Simulation summary

formula	system	functional	remark	lower estimate of log10 of the relative uptake rate, Cu(111) vs. TiO2, at T = 150 °C	lower estimate of log10 of the relative uptake rate, Cu(111) vs. TiO2, at T = 250 °C	lower estimate of log10 of the relative uptake rate, Cu(111) vs. TiO2, at T = 350 °C
bare Cu(111) surface relative to amorphous TiO2 with 4.1 OH nm⁻²	initial uptake of tetraisopropoxohafnium with no inhibitor, partial pressure of the precursor: 10 Pa	transition-state theory on rev-vdW-DF2//r2SCAN+rVV10 (no better than guessing on published processes)	this method missed its lab check on sticking probabilities; first steps on ideal surfaces, not a film's selectivity; one patch of a glass that a learned potential made; the limits are for a further step that takes 1 s or no time; this approach missed its lab check on selectivity; uptake on Cu(111) may be too high; uptake on TiO2 may be too high	-1.2	-2.4	-3.1